Calculated properties

Q: What does rev-vdW-DF2//r²SCAN+rVV10 give for the reaction O-BCl(OH)* + H2O → O-B(OH)2* + HCl (co-reactant's ligand exchange; following O-H* + BCl3 → O-BCl2* + HCl and then O-BCl2* + H2O → O-BCl(OH)* + HCl; the grafted B is bonded to one O of the surface) on low-cristobalite SiO2(101) carrying 4.9 single (Q³) SiOH groups per 100 Å² (1.63 nm² supercell) (remark: r2SCAN+rVV10 missed its lab check on barriers)?
A: The ΔE‡ relative to the adsorbed reactants is 0.43 eV, the transition-state energy relative to the separated reactants is -0.26 eV, the reverse barrier height measured from the adsorbed product state is 0.58 eV and the overall activation energy (maximum energy increase from any state to any later state, including desorption) is 0.45 eV.

Q: What does ωB97M-V/SMD//B3LYP-D4 with no outer waters give for [Au(CH2N5)(OH)]− in water (linear, singlet, ligand bound by 1 ring N; ligand, in any protonation state: 5-aminotetrazolate)?
A: The HOMO level is -8.681 eV, the ε_LUMO (orbital may be diffuse) is 1.184 eV, the implicit-solvent free energy of solvation is -254.5 kJ/mol and the molecular dipole moment referenced to the center of mass is 7.39 D.

Q: What does r2SCAN give for ZrO2 (No. 137) (tetragonal polymorph, stretched along [110] under uniaxial stress) (remark: past the first instability in r2SCAN)?
A: The deformation energy ΔE at 20% strain in tension is 487.8 meV/atom, the deformation energy ΔE at 22.5% strain in tension is 601.9 meV/atom, the deformation energy ΔE at 25% strain in tension is 725.2 meV/atom, the deformation energy ΔE at 27.5% strain in tension is 857.1 meV/atom, the deformation energy ΔE at 30% strain in tension is 996.7 meV/atom and the deformation energy ΔE at 32.5% strain in tension is 1143.6 meV/atom.

Q: What does PBEsol ΔSCF on r²SCAN+rVV10 geometries give for an O atom (in C2HCoO2; bonded to C; one of 2 alike) of the adsorbed product of the step Si-H* + CoCp(CO)2 → Si-Co(CO)2* + CpH on silicon (100) surface in the 2×1 reconstruction with one hydrogen atom bonded to each dimer atom (adsorbed at an areal density of 0.85/nm²) (remark: not checked against measurements; the product may have lower forms)?
A: The core-level O 1s binding-energy shift (relative to O bonded to C in gaseous CoCp(CO)2) is -1.85 eV.

Task: estimate the r²SCAN ΔSCF result for a nearest-neighbor Ge_Y–Si_Y pair in bixbyite Y2O3 (charge +2, on the Y site with 6 O at 2.25 to 2.33 Å, atom: Si with 4 O at 1.66 to 1.69 Å, part of the defect) (remark: such values missed their lab check; the frozen core may make Si's shifts 10 to 20% too large).
Answer: Si 2p core-level binding energy shift relative to substitutional Si on the Y site in charge state +1 0.03 eV, Si 2p BE shift due to initial-state effects, relative to the Si-on-Y defect at q = +1 0.02 eV and core-hole screening contribution to the Si 2p binding-energy shift with respect to substitutional Si_Y with charge +1 0.01 eV

Task: estimate the LAK on r²SCAN geometries result for sulfur-doped GaP (F-43m) with a dopant concentration of 7.7×10²⁰ atoms/cm³ (3.12% of the phosphorus replaced) (periodically repeated neutral dopants, lattice constants fixed at the undoped r2SCAN values, no SOC) (remark: not checked against measurements).
Answer: number of delocalised electrons contributed per dopant 1

Task: estimate the RPBE//rev-vdW-DF2 result for dissociation of adsorbed cyclo[C(CHCH3)CHCHCHCH] into cyclo[C(CCH3)CHCHCHCH]* and H* on Co/Si-terminated CoSi2(110).
Answer: activation energy from the adsorbed reactant 1.15 eV and ETS relative to the gas-phase reactant 0.61 eV

Task: estimate the ωB97M-V/SMD//B3LYP-D4 result for aqueous HCl etching of the Ge-O bond in a Ge(GeH3)(OH)2-OGeH3 cluster modelling native germanium oxide (3 extra explicit H2O, [preassociated etchant] = 1 M, associative mechanism) (remark: this method missed its lab check; the change with temperature is unreliable).
Answer: maximum Gibbs energy rise from the reactants or any minimum to a later transition state at 80 °C 27.7 kJ/mol and log10 k (Eyring, per bond, k in s⁻¹, 80 °C, 1 M preassociated etchant) 8.8

Task: estimate the HSE06 result for Ag_i in cubic GaP (remark: this charge state isn't settled).
Answer: nearest-neighbour Ag–P distance, charge state +1 2.46 angstrom and nearest-neighbour Ag–P distance, charge state -1 2.30 angstrom

Task: estimate the r²SCAN on HSE06 geometries result for a nearest-neighbor Ca_Hf–Si_Hf pair in monoclinic HfO2 (No. 14) (charge -1, spin 1/2, about C1 symmetry, nucleus: Hf with 7 O at 2.02 to 2.33 Å, 3.54 Å from the atom with the most spin) (remark: this charge is never the stable one; the isotropic part lacks core polarization).
Answer: ¹⁷⁷Hf isotropic hyperfine parameter a_iso -11.2 MHz and ¹⁷⁷Hf anisotropic hyperfine parameter b (A∥ = a + 2b) 0.65 MHz

Q: What does transition-state theory on RPBE with r²SCAN+rVV10's prefactor give for a single Ti adatom on Os(0001) (remark: the same calculation in r2SCAN+rVV10 missed its lab check on barriers)?
A: The surface-diffusion hop rate per path, lowest-barrier direction, 25 °C is 740000 s⁻¹, the surface-diffusion hop rate per path, lowest-barrier direction, 100 °C is 1.6e+07 s⁻¹, the surface-diffusion hop rate per path, lowest-barrier direction, 250 °C is 5.6e+08 s⁻¹ and the surface-diffusion hop rate per path, lowest-barrier direction, 400 °C is 3.9e+09 s⁻¹.

Q: What does G0W0@ωB97X-D3(BJ)//ωB97X-D3(BJ) give for gaseous Ge(allyl)Me3 (name: (allyl)trimethylgermane) (remark: not checked against measurements)?
A: The electron binding energy of occupied level 12, numbered downward from the highest with degenerate levels taken together is 21.7 eV, the electron binding energy of occupied level 13, numbered downward from the highest with degenerate levels taken together is 21.9 eV, the electron binding energy of occupied level 14, numbered downward from the highest with degenerate levels taken together is 22.9 eV and the electron binding energy of occupied level 15, numbered downward from the highest with degenerate levels taken together is 24.7 eV.

Task: estimate the RPBE on r²SCAN+rVV10 geometries result for a wurtzite-type Al0.86Sc0.14N(0001) capacitor with N-terminated NbN(111) electrodes at zero bias (single-domain film of 8 cation layers, zigzag-chain ordering of the minority cation, NaCl-type NbN coherently strained to the film) (remark: the same calculation in r2SCAN+rVV10 missed its lab check; an electrode reconstructed; an interface reacted; includes any change in the interface's bonding).
Answer: Φn(P away from electrode) − Φn(P toward electrode) 0.56 eV

Task: estimate the r2SCAN result for an added nitrogen atom in amorphous Ta50Si20N30 (in one cell, at the highest saddle of the easiest endless path, with nearby atoms Si 1.70, Si 1.78, Ta 2.11, Ta 2.19 Å away, without zero-point energy) (remark: not checked against measurements; the glass itself settled at a site, which makes this unsure; exchange with the host's own atoms wasn't searched, and may be easier; for H in metallic glasses such barriers are mostly above the measured ones; a learned potential made the glass).
Answer: activation barrier for diffusion 2.58 eV

Q: What does HSE06 on r²SCAN geometries give for an O atom (bonded to 2 In and 1 Ga at 1.88 to 2.13 Å) in In-Ga-O in the amorphous phase (In:Ga at. ratio 1:1) (quenched structure 7, no defects) (remark: such values missed their lab check; a learned potential made the glass)?
A: The ¹⁷O C_Q is 6.74 MHz.

Task: estimate the HISS result for a nearest-neighbor Al_Si–Ge_Si pair in 4H-SiC (h-site Si next to h-site Si, N↑ − N↓ equivalent to 1 μB with defect charge 0 and 0 μB with defect charge -1) (remark: the pair isn't bound at some charges; this method missed its lab check).
Answer: trap level Et − Ev (0/-1) 0.29 eV and trap depth Ec − Et (0/-1) 3.39 eV

Task: estimate the PBEsol result for the band of the N-H stretch of hydrogen-bonded NH bonded to two Si (the lower in wavenumber of 2 such; one mode per cell) at the reacting site after the step N-H* + SiCl4 → N-SiCl3* + HCl on β-Si3N4(0001) with surface densities of 6.0 nm⁻² for NH2 and 6.0 nm⁻² for NH (cell area 1.5 nm²) (remark: not checked against measurements; the product may have lower forms; rough, from few k-points).
Answer: IR intensity per cell summed over both in-plane directions 2400 km/mol

Q: What does PBEsol give for the band of the C-H stretch of CH bonded to two C and N (2 modes per cell) at the reacting site after the step SiH3(NiPr2) → SiH3* + NiPr2* on pristine Ru(0001) (cell area 1.0 nm²) (remark: the product may have lower forms)?
A: The d_avg of the bonds involved in the stretching mode is 1.137 angstrom.

Q: What does r2SCAN give for GaAs (F-43m) with Hf on 3.12% of the Ga sites (6.9×10²⁰ cm⁻³) (periodic array of neutral dopants, at the undoped r2SCAN lattice, no spin-orbit coupling) (remark: not checked against measurements; one dopant per cell can't show mixed charge states; dopant states pin the Fermi level, so the carrier count is an estimate)?
A: The number of delocalised electrons contributed per dopant is 0.03.

Q: What does ωB97M-V/SMD//B3LYP-D4 with 12 explicit outer waters give for the solution-phase equilibrium [Mg(C2H5O7P2)(H2O)4]⁻ ⇄ [Mg(C2H4O7P2)(H2O)4]²⁻ + H⁺ (solvent: water) (ligand, in any protonation state: 1-hydroxyethane-1,1-diphosphonate) (remark: this method missed its lab check; the method's mean absolute error on like measurements is 1.6 log units)?
A: The acid dissociation exponent at 25 °C is 7.9 and the ΔG°_rxn(25 °C) is 45.3 kJ/mol.

Q: What does DD-RSH-CAM give for Zr_Al in ordered Ga0.5Al0.5Sb (No. 115) (atomically ordered alloy) (remark: this method missed its lab check)?
A: The highest thermodynamically stable charge state is 1 e and the lowest thermodynamically stable charge state is 0.00 e.

Q: What does HSE06 (partly with r²SCAN force constants) + T-matrix give for Fe_i in wurtzite AlN (No. 186) (charge state +2) (remark: not checked against measurements; the defect's scattering is probably a little low; a charged defect's resonance can depend on the cell's size)?
A: The first (lowest) phonon-scattering resonance frequency, from phase shifts, whether sharp or broad is 7.0 THz.

Task: estimate the PBEsol result for the band of the bend of CH bonded to two C and N (the higher in wavenumber of 2 such; 2 modes per cell) at the reacting site after the step SiH3(NiPr2) → SiH3* + NiPr2* on pristine Mo(110) (cell area 1.1 nm²) (remark: not checked against measurements; the product may have lower forms).
Answer: surface-normal component of the infrared intensity per cell 5.8 km/mol

Task: estimate the HSE06 result for interstitial B near the interface of HfO2/SiO2 on Si(001) (model 2) (0.0 Å into the amorphous SiO2 from interface 3, the second interface of SiO2 with HfO2, bonded to 2 O at charge +3, bonded to 2 Hf + 1 O at charge -1) (remark: one site in one model; one charge is only metastable; includes a wider rearrangement of the stack; the defect moves or rebonds away from this site; not converged with the cell's size; its depth differs with its charge; this method missed its lab check; includes rebonding).
Answer: total mass-weighted displacement, +3/+1 18.3 amu^½ Å

Task: estimate the G0W0@ωB97X-D3(BJ)//ωB97X-D3(BJ) result for gaseous ZnCl(OSiH3) (name: chloro(siloxo)zinc).
Answer: electron binding energy of occupied level 1, numbered downward from the highest with degenerate levels taken together 11.3 eV

Q: What does rev-vdW-DF2 give for adsorbed HfBr on Hf/N-terminated HfN(100)?
A: The Bader net charge Q_ads is -0.08 e, the ΔΦ (after minus before adsorption) at one adsorbate per 1.03 nm² is 0.41 eV and the largest harmonic frequency of the adsorbed species is 177 cm-1.

Task: estimate the harmonic transition-state theory on optB88-vdW//rev-vdW-DF2 result for CH2C(a) → CHC(a) + H(a) on Ti5Si3(0001)-Si/Ti (remark: the same calculation in rev-vdW-DF2 missed its lab check on barriers; the program warned about an electronic state; an adsorbed atom has sunk below the surface).
Answer: log10 k_fwd (s⁻¹) at 200 °C 8.5, log10 k_fwd (s⁻¹) at 300 °C 9.3 and log10 k_fwd (s⁻¹) at 400 °C 9.9

Q: What does HSE06 give for C on O's site in α-Al2O3 (R-3c) (remark: the carriers may be the host's own; a charge may not be stable; a further charge may be stable)?
A: The highest thermodynamically stable charge state is 6 e.

Q: What does r²SCAN ΔSCF give for a nearest-neighbor B_Ga–In_Ga pair in wurtzite GaN (No. 186) (charge 0, atom: N with 1 B at 1.62 Å, 2 Ga at 1.98 to 1.99 Å and 1 In at 2.14 Å, 1.6 Å from the defect) (remark: such values missed their lab check)?
A: The N 1s core-level binding energy shift from the defect-free crystal is 0.05 eV, the initial-state term of ΔEB(N 1s) (defective minus perfect crystal) is 0.09 eV and the core-hole screening component of the nitrogen 1s XPS chemical shift vs. the defect-free crystal is -0.04 eV.

Q: What does r²SCAN+rVV10 give for polar orthorhombic (Pca21) Hf0.5Zr0.5O2 with S on 1.56% of the anion sites (stress-free, one quasi-random Hf16Zr16O63S cell, uniform polarization reversal with the polar and spacer layers swapping roles) (remark: not checked against measurements; another path to the same state is lower)?
A: The energy barrier for polarization reversal is 90.3 meV per formula unit.

Q: What does LAK on r²SCAN geometries give for an O atom (bonded to 2 In, 1 Ga and 1 Zn; 2.88 Å from the defect) at an O vacancy with one H 2.3 Å away (charge -1; as H on metal; the missing O was bonded to 3 In and 1 Ga; the metals nearest to the vacant site are In at 1.9 Å, In at 1.9 Å, Ga at 2.1 Å, In at 2.6 Å and Ga at 3.6 Å) in InGaZnO4 (amorphous) (remark: such values missed their lab check; a learned potential made the glass; it may ionize in a larger cell; metals trap two of the electrons, and in HSE06 such forms are almost never as stable as charge +1)?
A: The ¹⁷O C_Q is 3.15 MHz.

Q: What does r2SCAN give for interstitial F in Ta4N3 (I4/mmm) (under 1 bar of F2, if no compound forms) (remark: not checked against measurements)?
A: The log10 of the fluorine solubility (atoms per host atom) at 100 °C is -5.2, the log10 of the fluorine solubility (atoms per host atom) at 400 °C is -4.7 and the log10 of the fluorine solubility (atoms per host atom) at 800 °C is -4.4.